Calculated properties

When Sc3Ag2In in P4/mmm is calculated with DFT (r2SCAN), the DOS within ~0.2 eV of EF is 0.716 states/eV per atom, the VRH shear modulus G is 36.95 GPa, the Young's modulus (Voigt–Reuss–Hill average) is 96.58 GPa, the elastic stiffness c11 is 113.8 GPa, the elastic stiffness c12 is 64.73 GPa and the elastic stiffness c13 is 71.90 GPa. When Ta4RuCo7 in P2/m is calculated with GAM (remark: doubtful: it includes the strain energy of another functional's geometry), the ΔHf is -0.04 eV atom⁻¹. When Zn2Cd3SSe4 in Imm2 is calculated with hybrid DFT (HSE06), the computed bandgap energy is 1.96 eV. We ran DFT (PBEsol) on HfTaVN3 in P3m1 (on the lattice of HfTaNbN3) and found that its DOS within ~0.2 eV of EF is 0.613 states/eV per atom. We ran hybrid DFT (HSE06) on Cu2CoI4 in Fmm2 (+0.75% equibiaxial strain in (001)) and found that its largest atomic spin magnetic moment is 2.562 Bohr magnetons and its median of the energy distribution of optical transitions is 7.778 eV. When Nb15In in Pm-3m is calculated with DFT (PBEsol), the atomic volume is 17.7 Å3/atom. We ran DFT (r2SCAN) on ordered ScMn2Si0.5Ge0.5C in Amm2 and found that its DOS within ~0.2 eV of EF is 0.407 states/eV per atom, its near-EF spin polarization is -13.21 % and its largest atomic spin magnetic moment is 1.844 Bohr magnetons. We ran DFT (PBEsol) on TiNiPt2AlGa in Pmm2 (Pmm2 atomic arrangement with 0% mixed pairs) and found that its ΔHf is -0.68 eV atom⁻¹.